{"formula": "N2 as a molecular interstitial in an amorphous Ga2O3 matrix", "case": "charge: 0, species: N2 molecule, metal–N bonds: none", "xc": "r2SCAN", "remark": "a learned potential made the glass", "interatomic distance in the N–N bond [Å]": 1.093, "highest local vibrational mode frequency of the defect (harmonic, frozen host) [cm⁻¹]": 2420, "mean q_Bader of that N [e]": -0.01}
{"formula": "(N2)_i in a-GaZnO (Ga:Zn = 1:5)", "case": "charge 0, as an N2 molecule, with N bonded to Zn at 2.43 Å, and N bonded to no metal", "xc": "r2SCAN", "remark": "a learned potential made the glass", "interatomic distance in the N–N bond [Å]": 1.096, "highest local vibrational mode frequency of the defect (harmonic, frozen host) [cm⁻¹]": 2366, "mean q_Bader of that N [e]": -0.05}
{"formula": "(N2)_i in amorphous In–Ga–Zn–O (In:Ga:Zn = 1:4:1)", "case": "charge: 0, species: N2 molecule, metal–N bonds: none", "xc": "r2SCAN", "remark": "a learned potential made the glass", "interatomic distance in the N–N bond [Å]": 1.095, "highest local vibrational mode frequency of the defect (harmonic, frozen host) [cm⁻¹]": 2368, "mean q_Bader of that N [e]": -0.07}
{"formula": "an interstitial N2 molecule in amorphous In-Ga-Zn oxide (In:Ga:Zn = 1:3:2)", "case": "charge 0, as an N2 molecule, with N bonded to no metal, and N bonded to no metal", "xc": "r2SCAN", "remark": "a learned potential made the glass", "interatomic distance in the N–N bond [Å]": 1.095, "highest local vibrational mode frequency of the defect (harmonic, frozen host) [cm⁻¹]": 2374, "mean q_Bader of that N [e]": -0.05}
{"formula": "(N2)_i in a-InZnO (In:Zn = 1:5)", "case": "charge 0, as an N2 molecule, with N bonded to Zn at 2.48 Å, and N bonded to no metal", "xc": "r2SCAN", "remark": "a learned potential made the glass", "interatomic distance in the N–N bond [Å]": 1.102, "highest local vibrational mode frequency of the defect (harmonic, frozen host) [cm⁻¹]": 2296, "mean q_Bader of that N [e]": -0.07}
{"formula": "(N2)_i in a-InZnO (In:Zn = 1:2)", "case": "charge: 0, species: N2 molecule, metal–N bonds: none", "xc": "r2SCAN", "remark": "a learned potential made the glass", "interatomic distance in the N–N bond [Å]": 1.096, "highest local vibrational mode frequency of the defect (harmonic, frozen host) [cm⁻¹]": 2358, "mean q_Bader of that N [e]": -0.05}
{"formula": "interstitial molecular N2 in low-density amorphous InGaZnO4 (ρ = 4.75 g/cm³)", "case": "charge 0, as an N2 molecule, with N bonded to no metal, and N bonded to Zn at 2.30 Å", "xc": "r2SCAN", "remark": "a learned potential made the glass", "interatomic distance in the N–N bond [Å]": 1.092, "highest local vibrational mode frequency of the defect (harmonic, frozen host) [cm⁻¹]": 2431, "mean q_Bader of that N [e]": 0.01}
{"formula": "(N2)_i in amorphous In–Ga–Zn–O (In:Ga:Zn = 5:1:3)", "case": "charge 0, as an N2 molecule, with N bonded to Zn at 2.18 Å, and N bonded to In at 2.53 Å", "xc": "r2SCAN", "remark": "a learned potential made the glass", "interatomic distance in the N–N bond [Å]": 1.100, "highest local vibrational mode frequency of the defect (harmonic, frozen host) [cm⁻¹]": 2304, "mean q_Bader of that N [e]": -0.09}